Computed values

Task: estimate the transition-state theory on r2SCAN+rVV10 result for one Xe atom in GeS₂ (amorphous) (remark: not checked against measurements; a learned potential made the glass; uncertain by an order of magnitude or more; a real film may be far more permeable; in some cells the barrier is only a lower bound for its path, or the top is approximate, as no saddle converged).
Answer: log10 permeability in mol/(m s Pa) at 25 °C (dilute-gas limit, median of 5 cells) -29.8, log10 permeability in mol/(m s Pa) at 200 °C (dilute-gas limit, median of 5 cells) -24.1 and log10 permeability in mol/(m s Pa) at 400 °C (dilute-gas limit, median of 5 cells) -21.2

Task: estimate the transition-state theory on r2SCAN on r2SCAN+rVV10 geometries result for one N2 molecule in glassy SiO_x at x = 1.75 (Si₄₀O₇₀ structural model) (remark: not checked against measurements; the glass is a bond-switching model; uncertain by an order of magnitude or more; a real film may be far more permeable).
Answer: log10 permeability in mol/(m s Pa) at 25 °C (dilute-gas limit, median of 5 cells) -37.4, log10 permeability in mol/(m s Pa) at 200 °C (dilute-gas limit, median of 5 cells) -29.2, log10 permeability in mol/(m s Pa) at 400 °C (dilute-gas limit, median of 5 cells) -25.0 and log10 permeability in mol/(m s Pa) at 900 °C (dilute-gas limit, median of 5 cells) -20.6

Task: estimate the transition-state theory on r2SCAN+rVV10 result for one Ar atom in ZrSiO₄ (amorphous) (at one cell's bottleneck, in a ring of 1 Zr, 6 Si and 7 O atoms, centred 1.68 Å from the nearest atom of the undisturbed glass, closest contact Ar to O 2.60 Å) (remark: not checked against measurements; a learned potential made the glass; uncertain by an order of magnitude or more; a real film may be far more permeable).
Answer: base-10 logarithm of the gas permeability of that cell in mol/(m·s·Pa) at 25 °C in the dilute limit -50.9, base-10 logarithm of the gas permeability of that cell in mol/(m·s·Pa) at 200 °C in the dilute limit -37.4, base-10 logarithm of the gas permeability of that cell in mol/(m·s·Pa) at 400 °C in the dilute limit -30.5 and base-10 logarithm of the gas permeability of that cell in mol/(m·s·Pa) at 900 °C in the dilute limit -23.6

Task: estimate the transition-state theory on r2SCAN+rVV10 result for one H2 molecule in HfAl₂O₅ (amorphous) (at one cell's bottleneck, in a ring of 4 Al, 2 Hf and 6 O atoms, centred 1.5 Å from the nearest atom of the undisturbed glass, closest contact H to O 2.08 Å) (remark: not checked against measurements; a learned potential made the glass; for the intact gas, which may also react with the glass; uncertain by an order of magnitude or more; a real film may be far more permeable).
Answer: base-10 logarithm of the gas permeability of that cell in mol/(m·s·Pa) at 25 °C in the dilute limit -39.0, base-10 logarithm of the gas permeability of that cell in mol/(m·s·Pa) at 200 °C in the dilute limit -29.5 and base-10 logarithm of the gas permeability of that cell in mol/(m·s·Pa) at 400 °C in the dilute limit -24.7